{"compound": "anatase TiO2", "system": "F_O-Y_Ti pair, charge +1, spin 1/2, about C2v symmetry, nucleus: Ti with 6 O at 1.82 to 2.14 Å, 2.14 Å from the atom with the most spin, mean of 2 alike", "method": "PBEsol on HSE06 geometries", "remark": "a lower, rearranged state exists", "⁴⁷Ti isotropic hyperfine coupling constant [MHz]": 2.33, "⁴⁷Ti anisotropic hyperfine coupling b (A∥ = a + 2b) [MHz]": -0.09, "quadrupole coupling constant eQV_zz/h for titanium-47 [MHz]": 25.1, "net spin within the atom's Voronoi cell [electrons]": -0.019}
{"compound": "low-cristobalite SiO2(101) carrying 4.9 Si-H per square nanometre", "system": "one impact of a neutral 25 eV Ar atom, incident along the normal, on a line that passes 0.66 Å from H 0.8 Å above the top and 1.16 Å from Si 0.5 Å below the top, slab at 0 K, at the moment of the greatest force on the projectile", "method": "RPBE on r2SCAN geometries", "remark": "not checked against measurements; one trajectory, not a mean", "E_pot − E_pot(slab at rest, projectile at ∞) [eV]": 13.83}
{"compound": "Ir(111) (clean)", "system": "band of the antisymmetric C-H stretch of CH3 bonded to N (the 3rd highest in wavenumber of 3 such; 2 modes per cell) at the reacting site after the step Ti(NMe2)4 → Ti(NMe2)3* + NMe2*, 1.0 nm² cell", "method": "r2SCAN+rVV10", "remark": "the product may have lower forms", "mean bond distance of the stretching bonds [Å]": 1.103, "axial component of the bond's Cartesian interatomic force constant [eV/Å²]": 26.8}
{"compound": "amorphous In-Zn mixed oxide with a molar In-to-Zn ratio of 1:5", "system": "Zn atom (bonded to 4 O at 1.93 to 2.05 Å), defect-free, quenched sample 3", "method": "LAK on r2SCAN geometries", "remark": "such values missed their lab check; a learned potential made the glass", "C_Q(⁶⁷Zn) [MHz]": -26.6}
{"compound": "clean (110) facet of GaAs", "system": "etch step *GaF + F2(g) → *GaF-F + F (on 1 As), where F is shared with Ga (F2 splitting its F-F bond; once the site has reacted with 1 F2), 1.35 nm² cell", "method": "rev-vdW-DF2//r2SCAN+rVV10", "remark": "not checked against measurements; a barrierless path may exist; a higher saddle may lie on the way; a lower path may exist; the molecule first splits at other atoms; the saddle covers only a later part of the step", "activation energy Ea referenced to the path's starting point [eV]": 0.35, "saddle-point energy relative to the separated-reactant asymptote [eV]": -5.22}
{"compound": "amorphous In-Ga mixed oxide with a molar In-to-Ga ratio of 2:1", "system": "O atom (bonded to 2 In and 1 Ga; to 2 In and 2 Ga without the defect; 2.80 Å from the defect) at an O vacancy (charge +2; the missing O was bonded to 3 Ga; nearest metals Ga at 2.2 Å, Ga at 2.5 Å, Ga at 2.6 Å, Ga at 2.8 Å and Ga at 3.1 Å)", "method": "DFT (r2SCAN)", "remark": "not checked against measurements; a learned potential made the glass; the structure isn't a minimum in HSE06; without the cell's charged background, about 0.2 eV higher per unit of positive charge; with the core hole its sign may differ", "initial-state O 1s core-level shift (CLS) from the mean O binding energy in the defect-free film [eV]": -0.04, "initial-state contribution to the O 1s binding energy shift, referenced to the same atom with no defect present [eV]": -0.23}
{"compound": "α-TeO2", "space_group": "P41212", "system": "Ba on Te's site, in the growth that favours it most, with chemical potentials relative to the elements of -6.57 eV for Ba and -0.97 eV for Te", "method": "r2SCAN with HSE06 band edges", "remark": "not checked against measurements", "formation energy at the VBM for charge state 0 [eV]": 2.84, "formation energy at the VBM for charge state -1 [eV]": 4.43, "formation energy at the VBM for charge state -2 [eV]": 5.59, "E_form (EF at midgap) [eV]": 1.43}
{"compound": "β-Ga2O3", "space_group": "C2/m", "system": "Mg_Ga-S_O pair, charge 0, spin 1/2, on the O site with 3 Ga at a mean 1.91 Å and the Ga site with 6 O at a mean 2.00 Å, about C1 symmetry, nucleus: Ga with 4 O at 1.82 to 1.88 Å, 2.89 Å from the atom with the most spin", "method": "PBEsol on HSE06 geometries", "remark": "this charge is never the stable one; the isotropic part lacks core polarization", "isotropic hyperfine parameter a(⁶⁹Ga) [MHz]": -32.6, "anisotropic part (A∥ − a_iso)/2 of the ⁶⁹Ga hyperfine interaction [MHz]": -0.70}
{"compound": "CH3CHI(ads) on Br-precovered Mo(110) with an Br areal density of 5.3 × 10^14 cm⁻²", "system": "1.12 nm² cell", "method": "r2SCAN+rVV10//rev-vdW-DF2", "remark": "the same calculation in rev-vdW-DF2 missed its lab check on clean surfaces; an adsorbed state may be short-lived", "ΔEf (vs. CH4(g), HI(g), H2(g)) [eV]": 3.28}
{"compound": "single Co atom adsorbed on a pseudomorphic Ti bilayer on Ta(110)", "method": "transition-state theory on r2SCAN+rVV10 with PBEsol's prefactor", "remark": "not checked against measurements; functionals disagree on its spin; the added element's arrangement is assumed", "single-path hopping rate in the most favourable direction at 25 °C [s⁻¹]": 1.8e+07, "single-path hopping rate in the most favourable direction at 100 °C [s⁻¹]": 1.9e+08, "single-path hopping rate in the most favourable direction at 250 °C [s⁻¹]": 2.9e+09, "single-path hopping rate in the most favourable direction at 400 °C [s⁻¹]": 1.3e+10}
{"compound": "Mo2C", "space_group": "Pbcn", "system": "interstitial Pt", "method": "DFT (r2SCAN)", "remark": "not checked against measurements; a lower, disordered structure isn't counted", "heat of solution of Pt from bulk platinum [eV]": 5.41}
{"compound": "periclase (MgO)", "system": "N_O-Na_Mg pair, charge +1, spin 1/2, about Cs symmetry, nucleus: O with 6 Mg at 2.09 to 2.17 Å, 2.7 Å from the atom with the most spin, mean of 2 alike", "method": "hybrid DFT (HSE06)", "remark": "this charge is never the stable one", "¹⁷O HFC principal value Aii (lowest in magnitude) [MHz]": 0.20, "¹⁷O principal hyperfine coupling constant (middle by magnitude) [MHz]": 0.30, "¹⁷O principal hyperfine coupling constant (largest in magnitude) [MHz]": -14.2, "core contribution to the ¹⁷O Fermi contact term [MHz]": 3.75}